Simulation summary

Compound	Space group	Case	Functional	Result	lab value
SnGe₃Si₂N₈	Pm	-0.5% uniaxial strain along [100]	PBEsol	unit-cell parameter a 7.868 Å; unit cell dimension b 3.075 Å; unit-cell parameter c 8.039 Å; theoretical density 4.908 g/cm³; mean NN distance 1.798 Å; shortest bond length from Si to its first coordination sphere 1.703 Å	-
In₄Te₂SeS	P3m1	-0.5% biaxial strain in the (0001) plane	PBE+D3(BJ)	unit-cell parameter a 4.117 Å; unit-cell parameter c 16.81 Å; theoretical density 5.554 g/cm³; mean NN distance 2.716 Å; shortest bond length from Te to its first coordination sphere 2.803 Å; maximum first-shell bond length around tellurium 2.807 Å	-
w-boron nitride	-	+3% uniaxial strain along [0001], other dimensions held	PBEsol	static dielectric constant 7.1	unstrained BN (cubic): static permittivity = 7.1 (polycrystal, 298 K, hot-pressed compact of crystallites, infrared reflectivity oscillator analysis)
LaY₂LuO₆	P3m1	-	HSEsol	calculated bandgap energy 5.44 eV	-
PtCoSi	F4̄3m	-	SevenNet-l3i5 (machine-learned potential)	lowest Γ-point phonon frequency excluding acoustic modes (imaginary reported as negative) 173.2 cm⁻¹	-
ZrWN₂	Pmm2	on the lattice of VWN2	PBE	DOS within ~0.2 eV of E_F 0.081 states/eV per atom	-
Hg5Se4Te	I-4m2	+2% uniaxial strain along [001], other dimensions held	Stillinger-Weber (force field)	lowest Γ-point phonon frequency excluding acoustic modes (imaginary reported as negative) 32.85 cm⁻¹	-
Hg₂B₂O₅	P1̄	-	PBE	volume 16.6 Å³ per atom	-